Calculated properties

crystal	case	theory	highest filled level relative to the vacuum (on the atom's side) [eV]	lowest empty level relative to the vacuum (on the atom's side) [eV]
single Ta atom on suspended pristine single-layer h-BN, 6% biaxial tension applied	as adsorbed, periodic sheet model with 72 atoms	r2SCAN+rVV10	-4.15	-2.77
single Cs atom on unsupported 1H-phase MoSe2 monolayer with a Mo vacancy and three of the Se atoms bonded to it also missing, cut from the upper face	binding site reached from above, in-plane periodic sheet, 77 atoms per cell excluding the adatom	HSE06+rVV10 on r2SCAN+rVV10 geometries	-4.74	-3.73
one Nb atom on free-standing monolayer 1T-PtS2 with two S vacancies, one in each face and as close as they can be	where it lands, in a periodic sheet of 46 atoms	HSE06+rVV10 on r2SCAN+rVV10 geometries	-5.98	-4.66
Cd adatom on a free-standing GaSe monolayer containing a single top-layer Se vacancy	binding site reached from above, in-plane periodic sheet, 63 atoms per cell excluding the adatom	r2SCAN+rVV10	-5.52	-4.01